Simulation summary

Compound; System; Theory; Remark; Result
CHNH_ads → CNH_ads + H_ads on aluminum-terminated Al₃Ta(110); -; rev-vdW-DF2; -; "d(C–H) at the transition state for the bond being cleaved 1.56 Å; abs(ν_imag) at the TS, rigid slab 832 1/cm; net Bader charge on the adsorbate in the activated complex -2.03 e; ΔE_ZPE‡ for the forward reaction -0.18 eV"
cyclo[CCHCHCHCHCH]* + * → cyclo[CCCHCHCHCH]* + H* over Mo(321); -; rev-vdW-DF2; -; "d(C–H) at the transition state for the bond being cleaved 1.59 Å; abs(ν_imag) at the TS, rigid slab 1012 1/cm; net Bader charge on the adsorbate in the activated complex -1.68 e; ΔE_ZPE‡ for the forward reaction -0.15 eV"
elementary step CHICO* + O* → CICO* + OH* on Ru(0001); -; rev-vdW-DF2; further bonds break past the saddle; "d(C–H) at the transition state for the bond being cleaved 1.47 Å; transition-state H–O distance for the bond being formed 1.17 Å; abs(ν_imag) at the TS, rigid slab 1133 1/cm; net Bader charge on the adsorbate in the activated complex -1.32 e; ΔE_ZPE‡ for the forward reaction -0.16 eV"
elementary step CH₂CHCHCHO* + O* → CH₂CHCHCO* + OH* on Rh(211); -; rev-vdW-DF2; -; "d(C–H) at the transition state for the bond being cleaved 1.54 Å; transition-state H–O distance for the bond being formed 1.12 Å; abs(ν_imag) at the TS, rigid slab 844 1/cm; net Bader charge on the adsorbate in the activated complex -0.97 e; ΔE_ZPE‡ for the forward reaction -0.17 eV"
reaction Ir(acac)(CO)2* → Ir(CH3C(O)CC(CH3)O)(CO)2* + H* on Ir(111); acac: acetylacetonate; rev-vdW-DF2; -; "d(C–H) at the transition state for the bond being cleaved 1.48 Å; abs(ν_imag) at the TS, rigid slab 713 1/cm; net Bader charge on the adsorbate in the activated complex -0.16 e; ΔE_ZPE‡ for the forward reaction -0.19 eV"
H atom transfer from adsorbed CH₃C(CH₂)NH₂ to the Al-terminated θ-CuAl₂(001) surface, leaving CH₂C(CH₂)NH₂*; -; rev-vdW-DF2; -; "d(C–H) at the transition state for the bond being cleaved 1.58 Å; abs(ν_imag) at the TS, rigid slab 713 1/cm; net Bader charge on the adsorbate in the activated complex -1.05 e; ΔE_ZPE‡ for the forward reaction -0.17 eV"
CH₃CH(CH₃)N(ads) → CH₃C(CH₃)N(ads) + H(ads) on the Cu(111) surface; -; rev-vdW-DF2; -; "d(C–H) at the transition state for the bond being cleaved 1.57 Å; abs(ν_imag) at the TS, rigid slab 1018 1/cm; net Bader charge on the adsorbate in the activated complex -0.69 e; ΔE_ZPE‡ for the forward reaction -0.19 eV"
CH₃CH₂CH₃(ads) → CH₃CH₂CH₂(ads) + H(ads) on the W(110) surface; -; rev-vdW-DF2; -; "d(C–H) at the transition state for the bond being cleaved 1.55 Å; abs(ν_imag) at the TS, rigid slab 1002 1/cm; net Bader charge on the adsorbate in the activated complex -0.37 e; ΔE_ZPE‡ for the forward reaction -0.16 eV"
reaction (MeCp)* → cyclo[C(CH2)CHCHCHCH]* + H* on Sc/Si-terminated ScSi(010) (axes c < a < b); -; rev-vdW-DF2; -; "d(C–H) at the transition state for the bond being cleaved 1.69 Å; abs(ν_imag) at the TS, rigid slab 975 1/cm; net Bader charge on the adsorbate in the activated complex -1.27 e; ΔE_ZPE‡ for the forward reaction -0.20 eV"
CH₃CH(CH₃)NCHCNC(CH₂)CH₂(ads) → CH₃CH(CH₂)NCHCNC(CH₂)CH₂(ads) + H(ads) on the Ni(111) surface; -; rev-vdW-DF2; -; "d(C–H) at the transition state for the bond being cleaved 1.59 Å; abs(ν_imag) at the TS, rigid slab 730 1/cm; net Bader charge on the adsorbate in the activated complex -1.10 e; ΔE_ZPE‡ for the forward reaction -0.18 eV"